[DFT (r2SCAN)] Pu2Mo3Si4 (space group P21/c, monoclinic): Pu 6d PDOS per atom integrated over occupied states = 2.8, occupied Pu 6d band center relative to the Fermi level = -3.44 eV, Pu 5f PDOS per atom integrated over occupied states = 5.3, occupied Pu 5f band center relative to the Fermi level = -1.16 eV, Mo 4d PDOS per atom integrated over occupied states = 5.3, occupied Mo 4d band center relative to the Fermi level = -2.50 eV